Computed values

## free-standing (110) slab of tetragonal (P42/nmc) Hf0.5Zr0.5O2 with 6 cation layers, indexed on a 3.6 × 3.6 × 5.2 Å cell, Hf and Zr in alternate planes, with 1 × (O replaced by NH) on each face per 26 Å² cell
one-shot HSE06 on r2SCAN+rVV10 orbitals and geometries results
remark: not checked against measurements; it may have no barrier to the lower form; sensitive to the arrangement of H; only metastable; the k-mesh can miss a band edge
EA (bulk band edge, mean of both faces): 1.69 eV

## free-standing (110) slab of tetragonal (P42/nmc) HfO2 with 4 cation layers, indexed on a 3.6 × 3.6 × 5.2 Å cell, in-plane lattice relaxed, with areas as cut, bare, held to its symmetry
one-shot HSE06 on r2SCAN+rVV10 orbitals and geometries results
remark: not checked against measurements; keeps its phase only while its symmetry is held; the k-mesh can miss a band edge
EA (bulk band edge, mean of both faces): 2.81 eV

## free-standing (112) slab of tetragonal (P42/nmc) ZrO2 with 8 cation layers, indexed on a 3.6 × 3.6 × 5.2 Å cell, with 1 × (O replaced by NH) on each face per 37 Å² cell
r2SCAN+rVV10 results
remark: not checked against measurements; it may have no barrier to the lower form; sensitive to the arrangement of H; only metastable; the k-mesh can miss a band edge
EA (bulk band edge, mean of both faces): 2.56 eV